{"compound": "unimolecular gas-phase decomposition of Y(OAc)₃ to Y(OAc)₂ + OAc", "method": "r2SCAN-D4//ωB97X-D3(BJ)", "remark": "not checked against measurements", "bond dissociation energy at 0 K [eV]": 5.71}
{"compound": "the gas-phase dissociation YCl2(NEt2) → YCl(NEt2) + Cl", "method": "ωB97M-V//ωB97X-D3(BJ)", "remark": "not checked against measurements", "bond dissociation energy at 0 K [eV]": 5.46}
{"compound": "the gas-phase dissociation Mo(CO)5(NMe3) → Mo(CO)5 + NMe3", "method": "ωB97M-V//ωB97X-D3(BJ)", "remark": "not checked against measurements", "bond dissociation energy at 0 K [eV]": 1.29}
{"compound": "gas-phase dissociation SbH(tBu)2 → Sb(tBu)2 + H", "method": "r2SCAN-D4//ωB97X-D3(BJ)", "remark": "not checked against measurements", "bond dissociation energy at 0 K [eV]": 2.76}
{"compound": "gas-phase dissociation V(NtBu)Br3 → VBr3 + NtBu", "method": "r2SCAN-D4//ωB97X-D3(BJ)", "remark": "not checked against measurements; the double hybrid and the other functionals disagree", "bond dissociation energy at 0 K [eV]": 4.24}
{"compound": "gas-phase dissociation Zr(SiMe3)(OMe)3 → Zr(SiMe3)(OMe)2 + OCH3", "method": "B2GP-PLYP-D3(BJ)//ωB97X-D3(BJ)", "remark": "not checked against measurements", "bond dissociation energy at 0 K [eV]": 5.31}
{"compound": "the gas-phase dissociation Rh(EtCp) → Rh + EtCp", "method": "CCSD(T)//ωB97X-D3(BJ)", "remark": "not checked against measurements; a ground state's spin is unsure; an atom's spin-orbit lowering may be too small", "bond dissociation energy at 0 K [eV]": 3.28}
{"compound": "gas-phase dissociation TeCl(NHtBu) → Te(NHtBu) + Cl", "method": "r2SCAN-D4//ωB97X-D3(BJ)", "remark": "not checked against measurements", "bond dissociation energy at 0 K [eV]": 2.77}
{"compound": "the gas-phase dissociation InPhCl2 → InCl2 + Ph", "method": "CCSD(T)//ωB97X-D3(BJ)", "remark": "not checked against measurements", "bond dissociation energy at 0 K [eV]": 3.19}
{"compound": "gas-phase Nb(i-Pr)Cl₄ → NbCl₄ + i-Pr", "method": "ωB97M-V//ωB97X-D3(BJ)", "remark": "not checked against measurements", "bond dissociation energy at 0 K [eV]": 1.33}
{"compound": "gas-phase dissociation LaCl3(NMe3) → LaCl3 + NMe3", "method": "PBE0-D3(BJ)//ωB97X-D3(BJ)", "remark": "not checked against measurements", "bond dissociation energy at 0 K [eV]": 1.48}
{"compound": "the gas-phase dissociation BH2(NiPr2) → BH(NiPr2) + H", "method": "CCSD(T)//ωB97X-D3(BJ)", "remark": "not checked against measurements", "bond dissociation energy at 0 K [eV]": 4.50}
{"compound": "isolated-molecule dissociation Mn(OH)(acac) → Mn(OH) + acac", "system": "acac: acetylacetonato", "method": "ωB97M-V//ωB97X-D3(BJ)", "remark": "not checked against measurements", "bond dissociation energy at 0 K [eV]": 4.49}
{"compound": "gas-phase dissociation PdCl2(tmeda) → PdCl2 + tmeda", "system": "tmeda: tetramethylethylenediamine", "method": "r2SCAN-D4//ωB97X-D3(BJ)", "remark": "not checked against measurements", "bond dissociation energy at 0 K [eV]": 3.14}
{"compound": "gas-phase dissociation Mg(EtCp)(OH) → Mg(EtCp) + OH", "method": "CCSD(T)//ωB97X-D3(BJ)", "remark": "not checked against measurements", "bond dissociation energy at 0 K [eV]": 4.72}
{"compound": "gas-phase dissociation AsCl2(OiPr) → AsCl(OiPr) + Cl", "method": "B2GP-PLYP-D3(BJ)//ωB97X-D3(BJ)", "remark": "not checked against measurements", "bond dissociation energy at 0 K [eV]": 3.36}